Calculations on Ga4Ti7O16 (space group R-3m) with DFT-r2SCAN (remark: the magnetic order is undecided) yield a maximum local magnetic moment of 0.70 μB, a saturation magnetic polarisation J$_{s}$ of 0.00 T, a spin polarization ratio at the Fermi energy (absolute value) of 0.00 % and an energy by which FM order is favored over the best competing order of -3 meV per magnetic atom.

Calculations on tetragonal Ga$_{3}$IrRu (space group I4mm) with DFT-r2SCAN (remark: the magnetic order is undecided) yield a maximum local magnetic moment of 0.14 μB, a saturation magnetic polarisation J$_{s}$ of 0.02 T, a spin polarization ratio at the Fermi energy (absolute value) of 62 % and an energy by which FM order is favored over the best competing order of 0.0 meV per magnetic atom.

With r2SCAN+U, we obtain for triclinic Fe$_{2}$MgO$_{3}$ (space group P$\bar{1}$) a maximum local magnetic moment of 3.41 μB, a saturation magnetic polarisation J$_{s}$ of 0.00 T and an energy by which FM order is favored over the best competing order of -48 meV per magnetic atom.

Calculations on rhombohedral HgMn$_{6}$O$_{13}$ (space group R$\bar{3}$) with r2SCAN+U (remark: the magnetic order is undecided) yield a maximum local magnetic moment of 2.66 μB, a saturation magnetic polarisation J$_{s}$ of 0.84 T and an energy by which FM order is favored over the best competing order of 0.0 meV per magnetic atom.

Calculations on cubic Ba$_{15}$Ca$_{8}$Mo$_{8}$O$_{48}$ (space group F$\bar{4}$3m) with DFT-r2SCAN yield a maximum local magnetic moment of 0.10 μB, a saturation magnetic polarisation J$_{s}$ of 0.02 T, a spin polarization ratio at the Fermi energy (absolute value) of 91 % and an energy by which FM order is favored over the best competing order of 4.7 meV per magnetic atom.

Calculations on Mg2Sn5Te8 (space group R-3m) with DFT-r2SCAN (remark: the magnetic order is undecided) yield a maximum local magnetic moment of 0.06 μB, a saturation magnetic polarisation J$_{s}$ of 0.01 T and a spin polarization ratio at the Fermi energy (absolute value) of 22 %.

With DFT-r2SCAN, we obtain for cubic BaO$_{3}$V (space group Pm$\bar{3}$m) a maximum local magnetic moment of 0.87 μB, a saturation magnetic polarisation J$_{s}$ of 0.19 T, a spin polarization ratio at the Fermi energy (absolute value) of 100 % and an energy by which FM order is favored over the best competing order of 13 meV per magnetic atom.

With DFT-r2SCAN, we obtain for tetragonal Pb$_{2}$RhRu$_{2}$Ti$_{4}$ (space group I4/mmm) a maximum local magnetic moment of 0.52 μB, a saturation magnetic polarisation J$_{s}$ of 0.10 T, a spin polarization ratio at the Fermi energy (absolute value) of 17 % and an energy by which FM order is favored over the best competing order of 4.8 meV per magnetic atom.

With DFT-r2SCAN, we obtain for monoclinic BiC$_{8}$Hf$_{4}$Sc$_{6}$ (space group P2/m) (remark: the magnetic order is undecided) a maximum local magnetic moment of 0.07 μB, a saturation magnetic polarisation J$_{s}$ of 0.04 T and a spin polarization ratio at the Fermi energy (absolute value) of 5 %.

With DFT-r2SCAN, we obtain for Co2SeS3 (space group P21) a maximum local magnetic moment of 1.16 μB, a saturation magnetic polarisation J$_{s}$ of 0.26 T, a spin polarization ratio at the Fermi energy (absolute value) of 100 % and an energy by which FM order is favored over the best competing order of 71 meV per magnetic atom.

With DFT-r2SCAN, we obtain for monoclinic Mn$_{18}$Sc$_{3}$Sn$_{19}$ (space group Cm) (remark: the magnetic order is undecided) a maximum local magnetic moment of 3.86 μB, a saturation magnetic polarisation J$_{s}$ of 0.08 T, a spin polarization ratio at the Fermi energy (absolute value) of 11 % and an energy by which FM order is favored over the best competing order of 0.0 meV per magnetic atom.

With DFT-r2SCAN, we obtain for rhombohedral Ba$_{9}$Ge$_{9}$MnSn$_{8}$ (space group R3m) (remark: the magnetic order is undecided) a maximum local magnetic moment of 4.10 μB, a saturation magnetic polarisation J$_{s}$ of 0.07 T and an energy by which FM order is favored over the best competing order of -6 meV per magnetic atom.

Calculations on GdGe39PSe32S7 (space group P1) with DFT-r2SCAN (remark: the magnetic order is undecided) yield a maximum local magnetic moment of 6.99 μB, a saturation magnetic polarisation J$_{s}$ of 0.04 T and an energy by which FM order is favored over the best competing order of 0.0 meV per magnetic atom.

Calculations on orthorhombic Au$_{2}$Co$_{3}$HgSn$_{2}$ (space group Fmmm) with DFT-r2SCAN yield a maximum local magnetic moment of 1.84 μB, a saturation magnetic polarisation J$_{s}$ of 0.39 T, a spin polarization ratio at the Fermi energy (absolute value) of 37 % and an energy by which FM order is favored over the best competing order of 4 meV per magnetic atom.

With DFT-HSE06, we obtain for monoclinic CoO$_{4}$Re (space group C2/m) a maximum local magnetic moment of 2.59 μB, a saturation magnetic polarisation J$_{s}$ of 0.00 T and an energy by which FM order is favored over the best competing order of -22 meV per magnetic atom.

With DFT-r2SCAN, we obtain for trigonal Au$_{20}$Co$_{18}$Ge$_{3}$ (space group P$\bar{3}$) (remark: the magnetic order is undecided) a maximum local magnetic moment of 1.97 μB and a spin polarization ratio at the Fermi energy (absolute value) of 49 %.